Compound	Symmetry	Case	experiment	Functional	Remark	Result
Zn2RhBa	#166	-	-	HSE06	without LO-TO splitting	maximum zone-center phonon frequency (no LO-TO splitting) 190 cm-1
WC-type MoN	P-6m2	-	MoN (phase not stated): band gap 0 eV (a metal, no gap)	HSE12s	-	calculated E_g 0.00 eV
HfZnO3	#148	-	-	MACE-MPA-0 (machine-learned potential)	-	cell volume per atom 11.9 Å³ per atom
Sn3Se2	#139	-	-	HSE06	doubtful: it includes the strain energy of another functional's geometry	formation enthalpy -0.11 eV per atom
Al7P2As3Sb2	#160	-3% biaxial strain in the (10-10) plane	-	r2SCAN	-	strain-induced change in total energy 20.82 meV per atom; mean in-plane stress σ_∥ (positive = tensile) -4.772 GPa
ScBiV2O8	I-4m2	-	-	PET-OMat-S (machine-learned potential)	-	Tr(κ_L)/3 at room temperature 1.462 W/mK; phonon thermal conductivity perpendicular to the c-axis at room temperature 1.314 W/mK; c-axis phonon thermal conductivity κ_ph at room temperature 1.757 W/mK; κ_l,avg (300 K, no isotope scattering) 1.462 W/mK
CdPdYGe2	#22	-	-	PBEsol	-	cell volume per atom 18.9 Å³ per atom
MnSrCs2Br6	#225	-	-	LDA	-	largest local magnetic moment (spin contribution) 4.349 μB
GaAlZn3CdNa2Te8	#1	-	-	optPBE-vdW	-	CBM effective mass 0.12 m_e
PdAg3	#139	-	-	LDA (VWN)	-	D(E) averaged from about 0.2 eV below to about 0.2 eV above E_F 0.293 states/eV per atom; mean carrier speed at the Fermi energy 10.09 10⁵ m/s
ilmenite-type calcium tin oxide	-	-3% uniaxial strain along [11-20], other dimensions held	-	r2SCAN	-	minimum optical phonon frequency ω_min at the Γ point (imaginary modes negative) 160.1 cm-1
CoCs2Cl6	#225	-	-	PBEsol	-	calculated E_g 0.00 eV